First-principles data

With HSE06@PBE, we obtain for a sheet of ZnCl2 (-2% biaxial strain in its plane) an ionization energy of 8.83 eV. Calculations on a two-dimensional structure of BiGeS₄Sb with HSE06@PBE (remark: doubtful) yield an ionization energy of 5.97 eV. With DFT (r2SCAN), we obtain for a two-dimensional structure of Sc₂SeTe₂ an ionization energy of 5.63 eV. Calculations on a two-dimensional structure of CdMoO₆Te (+1.5% biaxial strain in its plane) with HSE06@PBE yield an ionization energy of 8.73 eV. Calculations on a sheet of InBr with DFT (LDA) yield an ionization energy of 5.33 eV. Calculations on a sheet of HfTiSe4 (+4% uniaxial strain along a shortest lattice vector) with DFT (r2SCAN) yield an ionization energy of 5.59 eV. Calculations on a sheet of ZrS2 (on the lattice of SnS2) with DFT (LDA) yield an ionization energy of 6.51 eV. Calculations on a two-dimensional structure of PtS₃SeZr with DFT-PBE (remark: doubtful) yield an ionization energy of 6.17 eV. With HSE06@PBE, we obtain for a two-dimensional structure of MgS₂Sn (+2% uniaxial strain along a shortest lattice vector) (remark: doubtful) an ionization energy of 6.61 eV. Calculations on a two-dimensional structure of MoS₂Se₂W (+0.75% biaxial strain in its plane) with DFT-PBEsol yield an ionization energy of 5.53 eV. Calculations on a sheet of GeS with HSEsol yield an ionization energy of 5.23 eV. Calculations on a sheet of SnSe (-1% biaxial strain in its plane) with DFT-PBE yield an ionization energy of 4.25 eV. Calculations on a sheet of SnSeS (+0.75% biaxial strain in its plane) with DFT-PBEsol yield an ionization energy of 6.35 eV. Calculations on a two-dimensional structure of BiSbSe₃ with PBE+D3 (remark: doubtful) yield an ionization energy of 5.64 eV. Calculations on a two-dimensional structure of SeTeW with r²SCAN+rVV10 yield an ionization energy of 4.98 eV. Calculations on a two-dimensional structure of CdCl₄Mg with vdW-DF yield an ionization energy of 8.02 eV.